NaSnF₅ (#15) by HSE06 => calculated lowest direct bandgap 6.96 eV, bandgap calculated with spin–orbit coupling (SOC) 6.97 eV, calculated smallest direct gap including spin–orbit coupling (SOC) 6.97 eV
LaAg₂As₂ (#139) by r²SCAN => imaginary dielectric function ε_2 (interband only) at 0.5 eV 32, imaginary dielectric function ε_2 (interband only) at 0.75 eV 18, imaginary dielectric function ε_2 (interband only) at 1 eV 16, imaginary dielectric function ε_2 (interband only) at 1.25 eV 11, imaginary dielectric function ε_2 (interband only) at 1.5 eV 10, imaginary dielectric function ε_2 (interband only) at 2 eV 13
RaReO₄ (#88) by r²SCAN => m_e* (DOS) 6.1 m₀, conduction-band effective DOS at 300 K 3.8e+20 cm⁻³, E(next same-spin CB) − E(lowest CB) 0.02 eV, effective mass (holes) 19 m₀, hole DOS mass m_dh 18 m₀, effective DOS N_v (T = 300 K) 1.8e+21 cm⁻³
GeIrO₄ (#65) by HSE06 => max abs(m) in Ir atomic spheres 0.49 Bohr magnetons
RhInGa (P-62m) by r²SCAN => per-atom electron population of the occupied Rh(4d) states 8.5, DOS-weighted average of E − E_F over occupied Rh 4d states -2.59 eV, per-atom electron population of the occupied In(5s) states 1.0, DOS-weighted average of E − E_F over occupied In 5s states -5.99 eV, per-atom electron population of the occupied In(5p) states 1.9, DOS-weighted average of E − E_F over occupied In 5p states -3.95 eV
Ba₂Ir₃As₄ (#69) by r²SCAN => bare intraband plasma frequency ħω_p 1.73 eV, minimum unscreened plasma energy over polarizations 1.41 eV, energy of the lowest-lying plasmon 11.12 eV, solar absorptance α_s (opaque) 61 %, luminous transmittance T_lum for a 10 nm thin film 27 %, bandwidth of hyperbolic dispersion 0.02 eV
SrAg₂In₂ (#139) by r²SCAN => bare intraband plasma frequency ħω_p 6.22 eV, minimum unscreened plasma energy over polarizations 5.10 eV, energy of the lowest-lying plasmon 10.00 eV, −Re(ε)/Im(ε) at a wavelength of 633 nm 1.8, solar absorptance α_s (opaque) 26 %, luminous transmittance T_lum for a 10 nm thin film 43 %
Zr₅GaSn₂ (#140) by r²SCAN => cell volume per atom 22 A^3/atom
LuAl(BO₃)₂ (#148) by HSE06 => calculated lowest direct bandgap 7.90 eV, bandgap calculated with spin–orbit coupling (SOC) 7.73 eV
RbInW₂O₈ (#164) by r²SCAN => average net Bader charge per Rb atom 0.90 e, average net Bader charge per In atom 2.15 e, average net Bader charge per W atom 2.97 e, average net Bader charge per O atom -1.12 e
Ge₅Te₆ (#166) by r²SCAN+rVV10 => ⟨V_Bader⟩(Ge) 19.6 Å^3, ⟨V_Bader⟩(Te) 33.2 Å^3
Y₂Co₂In (#71) by r²SCAN => principal EFG component V_zz at the Y site 3.07 ×10²¹ V/m², yttrium electric field gradient (EFG) asymmetry parameter 0.42, principal EFG component V_zz at the Co site -2.23 ×10²¹ V/m², cobalt electric field gradient (EFG) asymmetry parameter 0.69, unsigned quadrupole coupling constant (QCC) of Co 22.7 MHz, maximum cobalt nuclear quadrupole resonance (NQR) frequency 4.61 MHz
Sc₂Co₂Ga₃ (#12) by r²SCAN => cell volume per atom 15 A^3/atom
MgZrNi4 (F-43m) by r²SCAN => average net Bader charge per Mg atom 1.56 e, average net Bader charge per Zr atom 1.48 e, average net Bader charge per Ni atom -0.76 e
BaAgSbSe₃ (#15) by r²SCAN+rVV10 => per-atom electron population of the occupied Ag(4d) states 9.8, occupied Ag 4d band center relative to the valence band maximum -3.65 eV, per-atom electron population of the occupied Ba(5p) states 6.0, occupied Ba 5p band center relative to the valence band maximum -12.92 eV, per-atom electron population of the occupied Sb(5s) states 1.8, occupied Sb 5s band center relative to the valence band maximum -8.97 eV
Y₂BiPuO₈ (#65) by r²SCAN => separation of the two highest valence bands in the VBM spin channel 0.79 eV
BiHfSe (#12) by r²SCAN+rVV10 => E_form -0.8 eV atom⁻¹
Ba₄InNb₃O₁₂ (#229) by r²SCAN => Nb magnetic moment 0.31 Bohr magnetons
ZrTi₅C₃ (#12) by r²SCAN => CIE L* 72, CIELAB a* (+ red, − green) -2, color parameter b* 0.00, C*_ab 2
Hg₂ZnS₃ (#36) by r²SCAN => hole effective mass along [100] 0.70 m₀, m_h* along b 0.82 m₀, effective mass of holes in the c direction 1.4 m₀
Ti₄Ta₄Mo₃ (#12) by r²SCAN => imaginary dielectric function ε_2 (interband only) at 0.5 eV 120, imaginary dielectric function ε_2 (interband only) at 0.75 eV 69, imaginary dielectric function ε_2 (interband only) at 1 eV 50, imaginary dielectric function ε_2 (interband only) at 1.25 eV 40, imaginary dielectric function ε_2 (interband only) at 1.5 eV 32, imaginary dielectric function ε_2 (interband only) at 2 eV 23
BaCa3Te4 (P63/mmc) by r²SCAN+rVV10 => energy above the convex hull 31 meV per atom, atomisation energy per atom 4.30 eV atom⁻¹, density ρ 4.63 g/cm^3, formation energy E_f calculated with spin–orbit coupling (SOC) -1.934 eV atom⁻¹
Ti₄Ir₂Pt₃ (#12) by r²SCAN => DOS at the Fermi level (SOC included) 0.65 per eV per atom, SOC-corrected cohesive energy 6.11 eV atom⁻¹
NaRhSe₂ (#164) by r²SCAN => energy above the convex hull 0.0 meV per atom, atomisation energy per atom 3.75 eV atom⁻¹, density ρ 5.77 g/cm^3
K₂NpPuBr₈ (#2) by r²SCAN+rVV10 => energy above the convex hull 94 meV per atom, atomisation energy per atom 3.76 eV atom⁻¹, density ρ 4.46 g/cm^3, formation energy E_f calculated with spin–orbit coupling (SOC) -1.865 eV atom⁻¹
P₂TeO₇ (#2) by r²SCAN => per-atom electron population of the occupied P(3p) states 1.1, occupied P 3p band center relative to the valence band maximum -5.73 eV, per-atom electron population of the occupied Te(5s) states 1.6, occupied Te 5s band center relative to the valence band maximum -8.39 eV, per-atom electron population of the occupied Te(5p) states 1.7, occupied Te 5p band center relative to the valence band maximum -5.88 eV
KCuCoSe₃ (#11) by r²SCAN => plasma frequency 1.82 eV, root-mean-square Fermi velocity 2.26 ×10⁵ m/s, resistivity–mean free path product (ρλ) 36.7 ×10⁻¹⁶ Ω m², minimum plasma energy ħω_p 0.41 eV, largest principal value of ω_p 2.72 eV, resistivity–mean free path product along the best axis 18.0 ×10⁻¹⁶ Ω m²
CaCu₃Se₃ (#148) by r²SCAN => bulk modulus K 56 GPa
AuSn₃Te₂ (#139) by r²SCAN+rVV10 => cell volume per atom 28 A^3/atom
Ba₄SrCa₄ (#139) by r²SCAN => cell volume per atom 55 A^3/atom
Hf₃Zr₃IrSb₂ (#189) by r²SCAN => N_5d(E_F) of Hf in states/(eV·Hf atom) 0.68, N_4d(E_F) of Zr in states/(eV·Zr atom) 0.80, N_5d(E_F) of Ir in states/(eV·Ir atom) 0.32, N_5s(E_F) of Sb in states/(eV·Sb atom) 0.006, N_5p(E_F) of Sb in states/(eV·Sb atom) 0.048
Hf₂Ta₃Ga₄ (#14) by r²SCAN => principal EFG component V_zz at the Hf site -8.93 ×10²¹ V/m², hafnium electric field gradient (EFG) asymmetry parameter 0.99, unsigned quadrupole coupling constant (QCC) of Hf 728 MHz, maximum hafnium nuclear quadrupole resonance (NQR) frequency 139 MHz